LiCu2F4 (Fd-3m) was studied in DFT-PBEsol, where its E_form equals -1.70 eV per atom. Ti5Rh4Al (P4/mmm) was studied in PET-OMat-S (machine-learned potential), where its E_form equals -0.64 eV per atom. Within SCAN, Ni3Sn2Bi (Cmcm) (remark: doubtful: it includes the strain energy of another functional's geometry) is found to have an E_form of -0.15 eV per atom. Within DFT-PBEsol, ErNiGa5 (P4/mmm) is found to have an E_form of -0.51 eV per atom. Within DFT-HSE06, Co3Pd4Ni (Pmm2) (remark: doubtful: it includes the strain energy of another functional's geometry) is found to have an E_form of -0.26 eV per atom. Within DFT-PBEsol, MnCo4In5 (P4/mmm) is found to have an E_form of 0.12 eV per atom. Within DFT-PBEsol, Hf5Se3S (Cm) is found to have an E_form of -1.08 eV per atom. Within DFT-HSE06, CaPd4O8 (R-3m) is found to have an E_form of -0.61 eV per atom. Sc4Ir2Mg (R-3m) was studied in N12, where its E_form equals -0.54 eV per atom. Within PET-MAD-S 1.6 (machine-learned potential), TaNb2MoC4 (P1) (P1 configuration) is found to have an E_form of -0.52 eV per atom. Nb3Pd2 (I4/mmm) was studied in DFT-HSE06 (remark: doubtful: it includes the strain energy of another functional's geometry), where its E_form equals -0.32 eV per atom. Within RPA@r²SCAN, La2SiBr2 (P-3m1) (remark: doubtful: it includes the strain energy of another functional's geometry) is found to have an E_form of -1.60 eV per atom. Within DFT-r2SCAN, K2LiTiCl6 (P-3m1) is found to have an E_form of -2.11 eV per atom. Within r²SCAN+rVV10, Ti2Ni7 (Fmmm) is found to have an E_form of -0.30 eV per atom. Ni8FeCo (Cmmm) was studied in MACE-MPA-0 (machine-learned potential), where its E_form equals -0.02 eV per atom. Co4PtNi (P-6m2) was studied in DFT (LDA), where its E_form equals 0.06 eV per atom. Within DFT-HSE06, Hf5Zn4Al (P4/mmm) is found to have an E_form of -0.20 eV per atom. C10H8ClN3 (P-1) was studied in r²SCAN+rVV10 (remark: doubtful: it includes the strain energy of another functional's geometry), where its E_form equals -0.06 eV per atom. CaBeNH (P3m1) was studied in DFT-r2SCAN, where its E_form equals -0.75 eV per atom. Within DFT-PBEsol, NiFe8Pt (Cmmm) is found to have an E_form of 0.00 eV per atom. SnSc2Se2Te2 (C2) (C2 configuration) was studied in DFT (LDA) (remark: doubtful: it includes the strain energy of another functional's geometry), where its E_form equals -1.04 eV per atom. Within rSCAN, PSO (I4/mmm) (remark: doubtful: it includes the strain energy of another functional's geometry) is found to have an E_form of -0.12 eV per atom. Within SCAN, SrCaOsH6 (F-43m) is found to have an E_form of -0.70 eV per atom. Within DFT-r2SCAN, zinc tantalate (P42/mnm) is found to have an E_form of -2.81 eV per atom. Ba5Ga5Al (P-6m2) was studied in N12, where its E_form equals -0.33 eV per atom. Within PET-OMat-S (machine-learned potential), Rh4P4Se3S (R3) is found to have an E_form of -0.67 eV per atom. LiGeBiTe3 (P3m1) was studied in DFT-r2SCAN, where its E_form equals -0.39 eV per atom. Within optB88-vdW, RuTeCl (P-1) (P-1 ordered phase, 54% dissimilar pairs) (remark: doubtful: it includes the strain energy of another functional's geometry) is found to have an E_form of -0.32 eV per atom. Within AM05, RbK4AgAs2 (R-3m) (remark: doubtful: it includes the strain energy of another functional's geometry) is found to have an E_form of -0.39 eV per atom. Within DFT-HSE06, NbGaF3 (Pm-3m) (remark: doubtful: it includes the strain energy of another functional's geometry) is found to have an E_form of -1.54 eV per atom. Within rev-vdW-DF2, Hf3TiS8 (R-3m) is found to have an E_form of -1.64 eV per atom. Ge4SSe2Te (P2/m) was studied in WC (remark: doubtful: it includes the strain energy of another functional's geometry), where its E_form equals -0.23 eV per atom.